formula	symmetry	theory	result
Pt6AuSn	P4/mmm	r²SCAN	ε″ (interband, 0.5 eV) 84; ε″ (interband, 0.75 eV) 55; ε″ (interband, 1 eV) 35; ε″ (interband, 1.25 eV) 32; ε″ (interband, 1.5 eV) 31; ε″ (interband, 2 eV) 26
Sc2Ir5GeSi2	P4/mbm	r²SCAN	ε″ (interband, 3 eV) 17; ε″ (interband, 5 eV) 13
Sc4CoPt3	I4/mmm	r²SCAN	ε″ (interband, 3 eV) 7.5; ε″ (interband, 5 eV) 13
KMo3Se3	P63/m	r²SCAN	ε″ (interband, 0.5 eV) 0.00; ε″ (interband, 0.75 eV) 0.00; ε″ (interband, 1 eV) 0.00; ε″ (interband, 1.25 eV) 0.04; ε″ (interband, 1.5 eV) 3.1; ε″ (interband, 2 eV) 2.8
InMoS2	P63/mmc	r2SCAN+rVV10	ε″ (interband, 0.5 eV) 14; ε″ (interband, 0.75 eV) 19; ε″ (interband, 1 eV) 16; ε″ (interband, 1.25 eV) 6.5; ε″ (interband, 1.5 eV) 4.2; ε″ (interband, 2 eV) 7.2
MgPtAg2	P4/mmm	r²SCAN	ε″ (interband, 0.5 eV) 48; ε″ (interband, 0.75 eV) 74; ε″ (interband, 1 eV) 41; ε″ (interband, 1.25 eV) 28; ε″ (interband, 1.5 eV) 21; ε″ (interband, 2 eV) 9.2
Hf2Pt2In	P4/mbm	r²SCAN	ε″ (interband, 0.5 eV) 28; ε″ (interband, 0.75 eV) 39; ε″ (interband, 1 eV) 35; ε″ (interband, 1.25 eV) 39; ε″ (interband, 1.5 eV) 25; ε″ (interband, 2 eV) 16
NbRhP	P-62m	r²SCAN	ε″ (interband, 3 eV) 18; ε″ (interband, 5 eV) 10
CaCuAgIn	F-43m	r²SCAN	ε″ (interband, 3 eV) 4.9; ε″ (interband, 5 eV) 6.3
Hf2RhPt	Cmcm	r²SCAN	ε″ (interband, 0.5 eV) 47; ε″ (interband, 0.75 eV) 31; ε″ (interband, 1 eV) 28; ε″ (interband, 1.25 eV) 23; ε″ (interband, 1.5 eV) 21; ε″ (interband, 2 eV) 19
Ca3Pt2In	Immm	r²SCAN	ε″ (interband, 3 eV) 10; ε″ (interband, 5 eV) 5.1
Sr2Ni2In3	C2/m	r²SCAN	ε″ (interband, 0.5 eV) 53; ε″ (interband, 0.75 eV) 40; ε″ (interband, 1 eV) 26; ε″ (interband, 1.25 eV) 21; ε″ (interband, 1.5 eV) 19; ε″ (interband, 2 eV) 15
ZrNiP2	Pnma	r²SCAN	ε″ (interband, 0.5 eV) 50; ε″ (interband, 0.75 eV) 42; ε″ (interband, 1 eV) 28; ε″ (interband, 1.25 eV) 22; ε″ (interband, 1.5 eV) 20; ε″ (interband, 2 eV) 18
La4CoBiSb	Cmcm	r2SCAN+rVV10	ε″ (interband, 3 eV) 13; ε″ (interband, 5 eV) 11
Cu2Au2Zn3	R-3m	r²SCAN	ε″ (interband, 3 eV) 10; ε″ (interband, 5 eV) 4.8
LaPd3Ga4	P4/mmm	r²SCAN	ε″ (interband, 0.5 eV) 76; ε″ (interband, 0.75 eV) 38; ε″ (interband, 1 eV) 31; ε″ (interband, 1.25 eV) 30; ε″ (interband, 1.5 eV) 23; ε″ (interband, 2 eV) 12
AsP	P-3m1	r2SCAN+rVV10	ε″ (interband, 0.5 eV) 0.00; ε″ (interband, 0.75 eV) 0.00; ε″ (interband, 1 eV) 0.00; ε″ (interband, 1.25 eV) 0.00; ε″ (interband, 1.5 eV) 0.01; ε″ (interband, 2 eV) 3.2
Sc4Pd5Pt	C2/m	r²SCAN	ε″ (interband, 3 eV) 9.4; ε″ (interband, 5 eV) 13
Sc8Ag2Zn	C2/m	r²SCAN	ε″ (interband, 0.5 eV) 63; ε″ (interband, 0.75 eV) 46; ε″ (interband, 1 eV) 40; ε″ (interband, 1.25 eV) 30; ε″ (interband, 1.5 eV) 23; ε″ (interband, 2 eV) 15
ScPd5Au6	Immm	r²SCAN	ε″ (interband, 3 eV) 13; ε″ (interband, 5 eV) 5.6
ScPd2Ge3	I4/mmm	r²SCAN	ε″ (interband, 0.5 eV) 84; ε″ (interband, 0.75 eV) 38; ε″ (interband, 1 eV) 29; ε″ (interband, 1.25 eV) 34; ε″ (interband, 1.5 eV) 35; ε″ (interband, 2 eV) 25
Ca2AgAu2	Immm	r²SCAN	ε″ (interband, 3 eV) 4.6; ε″ (interband, 5 eV) 4.7
Ag2Au6Ga	Immm	r²SCAN	ε″ (interband, 0.5 eV) 74; ε″ (interband, 0.75 eV) 54; ε″ (interband, 1 eV) 44; ε″ (interband, 1.25 eV) 28; ε″ (interband, 1.5 eV) 20; ε″ (interband, 2 eV) 11
HfSbAs	P4/nmm	r²SCAN	ε″ (interband, 0.5 eV) 22; ε″ (interband, 0.75 eV) 20; ε″ (interband, 1 eV) 21; ε″ (interband, 1.25 eV) 17; ε″ (interband, 1.5 eV) 18; ε″ (interband, 2 eV) 29